Computed values

With binary-encounter-Bethe (BEB) theory on Hartree-Fock orbitals with an ωB97M-V threshold, we obtain for gaseous MoMeF (name: fluoro(methyl)molybdenum) (remark: not checked against measurements; Hartree-Fock's electronic state may differ from DFT's) a total electron-impact ionization cross section Q_ion(10 eV) of 0.238 Å², a total electron-impact ionization cross section Q_ion(12 eV) of 0.656 Å², a total electron-impact ionization cross section Q_ion(15 eV) of 1.56 Å², a total electron-impact ionization cross section Q_ion(20 eV) of 3.51 Å², a total electron-impact ionization cross section Q_ion(30 eV) of 6.19 Å² and a total electron-impact ionization cross section Q_ion(50 eV) of 8.35 Å².
With binary-encounter-Bethe (BEB) theory on Hartree-Fock orbitals with an ωB97M-V threshold, we obtain for gaseous Si(NH2)(NMe2) (name: amido(dimethylamido)silicon) (remark: not checked against measurements) a total electron-impact ionization cross section Q_ion(10 eV) of 0.435 Å², a total electron-impact ionization cross section Q_ion(12 eV) of 1.24 Å², a total electron-impact ionization cross section Q_ion(15 eV) of 2.61 Å², a total electron-impact ionization cross section Q_ion(20 eV) of 5.38 Å², a total electron-impact ionization cross section Q_ion(30 eV) of 9.53 Å² and a total electron-impact ionization cross section Q_ion(50 eV) of 12.9 Å².
Calculations on gaseous BCl(NH2)2 (name: diaminochloroborane) with binary-encounter-Bethe (BEB) theory on Hartree-Fock orbitals with an ωB97M-V threshold (remark: not checked against measurements) yield a total electron-impact ionization cross section Q_ion(10 eV) of 0.0207 Å², a total electron-impact ionization cross section Q_ion(12 eV) of 0.291 Å², a total electron-impact ionization cross section Q_ion(15 eV) of 1.32 Å², a total electron-impact ionization cross section Q_ion(20 eV) of 3.33 Å², a total electron-impact ionization cross section Q_ion(30 eV) of 6.46 Å² and a total electron-impact ionization cross section Q_ion(50 eV) of 9.16 Å².
With binary-encounter-Bethe (BEB) theory on Hartree-Fock orbitals with an ωB97M-V threshold, we obtain for gaseous GaMe2(nPr) (name: dimethyl(propyl)gallium) (remark: not checked against measurements) a total electron-impact ionization cross section Q_ion(10 eV) of 0.150 Å², a total electron-impact ionization cross section Q_ion(12 eV) of 0.674 Å², a total electron-impact ionization cross section Q_ion(15 eV) of 2.06 Å², a total electron-impact ionization cross section Q_ion(20 eV) of 6.05 Å², a total electron-impact ionization cross section Q_ion(30 eV) of 11.6 Å² and a total electron-impact ionization cross section Q_ion(50 eV) of 16.3 Å².
With binary-encounter-Bethe (BEB) theory on Hartree-Fock orbitals with an ωB97M-V threshold, we obtain for gaseous SnS2 (name: tin disulfide) (remark: not checked against measurements) a total electron-impact ionization cross section Q_ion(10 eV) of 0.0980 Å², a total electron-impact ionization cross section Q_ion(12 eV) of 1.08 Å², a total electron-impact ionization cross section Q_ion(15 eV) of 3.29 Å², a total electron-impact ionization cross section Q_ion(20 eV) of 6.29 Å², a total electron-impact ionization cross section Q_ion(30 eV) of 9.54 Å² and a total electron-impact ionization cross section Q_ion(50 eV) of 11.4 Å².
Calculations on gaseous disilazane with binary-encounter-Bethe (BEB) theory on Hartree-Fock orbitals with an ωB97M-V threshold (remark: not checked against measurements) yield a total electron-impact ionization cross section Q_ion(10 eV) of 0.0317 Å², a total electron-impact ionization cross section Q_ion(12 eV) of 0.314 Å², a total electron-impact ionization cross section Q_ion(15 eV) of 1.37 Å², a total electron-impact ionization cross section Q_ion(20 eV) of 3.91 Å², a total electron-impact ionization cross section Q_ion(30 eV) of 7.55 Å² and a total electron-impact ionization cross section Q_ion(50 eV) of 10.1 Å².
With binary-encounter-Bethe (BEB) theory on Hartree-Fock orbitals with an ωB97M-V threshold, we obtain for gaseous tBuSH (name: tert-butanethiol) (remark: not checked against measurements) a total electron-impact ionization cross section Q_ion(10 eV) of 0.207 Å², a total electron-impact ionization cross section Q_ion(12 eV) of 0.669 Å², a total electron-impact ionization cross section Q_ion(15 eV) of 1.92 Å², a total electron-impact ionization cross section Q_ion(20 eV) of 5.16 Å², a total electron-impact ionization cross section Q_ion(30 eV) of 9.91 Å² and a total electron-impact ionization cross section Q_ion(50 eV) of 13.8 Å².
Calculations on gaseous TiOBr (name: bromooxotitanium) with binary-encounter-Bethe (BEB) theory on Hartree-Fock orbitals with an ωB97M-V threshold (remark: not checked against measurements; its ionization threshold is unsure; Hartree-Fock's electronic state may differ from DFT's) yield a total electron-impact ionization cross section Q_ion(10 eV) of 0.127 Å², a total electron-impact ionization cross section Q_ion(12 eV) of 0.550 Å², a total electron-impact ionization cross section Q_ion(15 eV) of 2.05 Å², a total electron-impact ionization cross section Q_ion(20 eV) of 4.28 Å², a total electron-impact ionization cross section Q_ion(30 eV) of 6.87 Å² and a total electron-impact ionization cross section Q_ion(50 eV) of 8.76 Å².
With binary-encounter-Bethe (BEB) theory on Hartree-Fock orbitals with an ωB97M-V threshold, we obtain for gaseous MoOCl(OiPr) (name: chloro(isopropoxo)oxomolybdenum) (remark: not checked against measurements; Hartree-Fock's electronic state may differ from DFT's) a total electron-impact ionization cross section Q_ion(10 eV) of 0.0998 Å², a total electron-impact ionization cross section Q_ion(12 eV) of 0.273 Å², a total electron-impact ionization cross section Q_ion(15 eV) of 1.42 Å², a total electron-impact ionization cross section Q_ion(20 eV) of 4.99 Å², a total electron-impact ionization cross section Q_ion(30 eV) of 10.5 Å² and a total electron-impact ionization cross section Q_ion(50 eV) of 15.5 Å².
Calculations on gaseous CdBr (name: cadmium monobromide) with binary-encounter-Bethe (BEB) theory on Hartree-Fock orbitals with an ωB97M-V threshold (remark: not checked against measurements) yield a total electron-impact ionization cross section Q_ion(10 eV) of 0.246 Å², a total electron-impact ionization cross section Q_ion(12 eV) of 1.06 Å², a total electron-impact ionization cross section Q_ion(15 eV) of 2.65 Å², a total electron-impact ionization cross section Q_ion(20 eV) of 4.57 Å², a total electron-impact ionization cross section Q_ion(30 eV) of 6.90 Å² and a total electron-impact ionization cross section Q_ion(50 eV) of 8.52 Å².
With binary-encounter-Bethe (BEB) theory on Hartree-Fock orbitals with an ωB97M-V threshold, we obtain for gaseous Si(vinyl)Cl2 (name: dichloro(vinyl)silicon) (remark: not checked against measurements) a total electron-impact ionization cross section Q_ion(10 eV) of 0.259 Å², a total electron-impact ionization cross section Q_ion(12 eV) of 0.607 Å², a total electron-impact ionization cross section Q_ion(15 eV) of 1.99 Å², a total electron-impact ionization cross section Q_ion(20 eV) of 5.16 Å², a total electron-impact ionization cross section Q_ion(30 eV) of 9.58 Å² and a total electron-impact ionization cross section Q_ion(50 eV) of 13.1 Å².
Calculations on gaseous FeCl(CO)2 (name: dicarbonylchloroiron) with binary-encounter-Bethe (BEB) theory on Hartree-Fock orbitals with an ωB97M-V threshold (remark: not checked against measurements; Hartree-Fock's electronic state may differ from DFT's; a ground state's spin is unsure) yield a total electron-impact ionization cross section Q_ion(10 eV) of 0.144 Å², a total electron-impact ionization cross section Q_ion(12 eV) of 0.400 Å², a total electron-impact ionization cross section Q_ion(15 eV) of 1.45 Å², a total electron-impact ionization cross section Q_ion(20 eV) of 3.27 Å², a total electron-impact ionization cross section Q_ion(30 eV) of 6.60 Å² and a total electron-impact ionization cross section Q_ion(50 eV) of 9.74 Å².
Calculations on gaseous Ge(OEt)3 (name: triethoxogermanium) with binary-encounter-Bethe (BEB) theory on Hartree-Fock orbitals with an ωB97M-V threshold (remark: not checked against measurements) yield a total electron-impact ionization cross section Q_ion(10 eV) of 0.186 Å², a total electron-impact ionization cross section Q_ion(12 eV) of 0.395 Å², a total electron-impact ionization cross section Q_ion(15 eV) of 1.90 Å², a total electron-impact ionization cross section Q_ion(20 eV) of 6.46 Å², a total electron-impact ionization cross section Q_ion(30 eV) of 14.0 Å² and a total electron-impact ionization cross section Q_ion(50 eV) of 20.9 Å².
Calculations on gaseous NiOI (name: iodooxonickel) with binary-encounter-Bethe (BEB) theory on Hartree-Fock orbitals with an ωB97M-V threshold (remark: not checked against measurements; its ionization threshold is unsure; Hartree-Fock's electronic state may differ from DFT's) yield a total electron-impact ionization cross section Q_ion(10 eV) of 0.140 Å², a total electron-impact ionization cross section Q_ion(12 eV) of 0.967 Å², a total electron-impact ionization cross section Q_ion(15 eV) of 2.48 Å², a total electron-impact ionization cross section Q_ion(20 eV) of 4.59 Å², a total electron-impact ionization cross section Q_ion(30 eV) of 7.11 Å² and a total electron-impact ionization cross section Q_ion(50 eV) of 8.87 Å².
Calculations on gaseous GeI3 (name: triiodogermyl radical) with binary-encounter-Bethe (BEB) theory on Hartree-Fock orbitals with an ωB97M-V threshold (remark: not checked against measurements) yield a total electron-impact ionization cross section Q_ion(10 eV) of 0.266 Å², a total electron-impact ionization cross section Q_ion(12 eV) of 1.96 Å², a total electron-impact ionization cross section Q_ion(15 eV) of 5.74 Å², a total electron-impact ionization cross section Q_ion(20 eV) of 10.7 Å², a total electron-impact ionization cross section Q_ion(30 eV) of 15.9 Å² and a total electron-impact ionization cross section Q_ion(50 eV) of 18.7 Å².
With binary-encounter-Bethe (BEB) theory on Hartree-Fock orbitals with an ωB97M-V threshold, we obtain for gaseous InCl2(NEtMe) (name: dichloro(ethylmethylamido)indium) (remark: not checked against measurements) a total electron-impact ionization cross section Q_ion(10 eV) of 0.263 Å², a total electron-impact ionization cross section Q_ion(12 eV) of 0.599 Å², a total electron-impact ionization cross section Q_ion(15 eV) of 2.44 Å², a total electron-impact ionization cross section Q_ion(20 eV) of 6.80 Å², a total electron-impact ionization cross section Q_ion(30 eV) of 13.0 Å² and a total electron-impact ionization cross section Q_ion(50 eV) of 18.4 Å².